HSE06 on r2SCAN+rVV10 geometries predicts that wurtzite AlN co-doped with Be (4.17% of cation sites) and Hf (4.17% of cation sites) (zero stress, single Al44Be2Hf2N48 SQS, lowest-energy unconstrained switching path found, 48 f.u. reversed) (remark: not checked against measurements) has a polarization reversal barrier of 80.2 meV per formula unit.
rev-vdW-DF2 predicts that the BHF2 adsorbate on Mo(321) (remark: this method missed its lab check on binding energies) has an adsorption Gibbs free energy ΔG_ads(T, p) at T = 200 °C and p = 10 Pa, harmonic approximation of 0.01 eV, an adsorption Gibbs free energy ΔG_ads(T, p) at T = 300 °C and p = 10 Pa, harmonic approximation of 0.26 eV and an adsorption Gibbs free energy ΔG_ads(T, p) at T = 400 °C and p = 10 Pa, harmonic approximation of 0.51 eV.
LAK + Boltzmann transport with a constant mean free path gives Ti2CdC in P63/mmc, #194 (r2SCAN-relaxed structure) (remark: the same calculation in r2SCAN missed its lab check; a component's sign depends on the scattering that is assumed; so anisotropic that a polycrystal's value can lie far from the mean) an ordinary Hall coefficient R_0 at 295 K in a weak field parallel to a (negative for electron-like carriers) of 5.88 ×10⁻¹⁰ m³/C, a normal Hall coefficient at 295 K in a weak magnetic field parallel to c (negative for n-type conduction) of 0.766 ×10⁻¹⁰ m³/C and an ordinary R_H at 295 K (low-field limit, directional average, negative if electron-like) of 4.17 ×10⁻¹⁰ m³/C.
DFT (r2SCAN) predicts that polar Pca2₁ ZrO2 containing Cd on 9.38% of cation sites together with compensating O-site vacancies on 4.69% of O sites (unstressed, one Zr29Cd3O61 special quasi-random structure, single-domain, long axis labelled 1, positive 3 along the polarization relative to the fluorite parent phase) (remark: not checked against measurements; the polar phase is strongly distorted) has a piezoelectric tensor component d33 of 2.6 pm/V, a piezoelectric tensor component d31 of 4.1 pm/V, a piezoelectric tensor component d32 of -4.6 pm/V, a piezoelectric tensor component d15 of 6.9 pm/V, a piezoelectric tensor component d24 of 13.1 pm/V and an effective piezoelectric coefficient d33,f of a clamped film along c of 1.93 pm/V.